First-principles data

| Compound | Symmetry | System | Theory | Result | experiment |
|---|---|---|---|---|---|
| InTaS2Se2 | Pm | - | PET-MAD-S 1.6+D3(BJ) (machine-learned potential) | volume 23 Å³ per atom | - |
| WMo2 | P-3m1 | - | GGA-PBEsol | density of states within about 0.2 eV of the Fermi level 0.561 states/eV per atom; mean Fermi velocity 7.580 10⁵ m/s | - |
| germanium oxide (GeO2) | Pa-3 | - | vdW-DF-cx | calculated smallest direct gap 1.139 eV | GeO2 (rutile, P42/mnm): band gap 4.68 eV |
| VTa2NbO8 | Cmm2 | +2% biaxial strain in the (001) plane | LAK | density of states within about 0.4 eV of the Fermi level 0.188 states/eV per atom; spin polarisation near the Fermi level 40.69 %; largest spin moment on one atom 2.243 μB | - |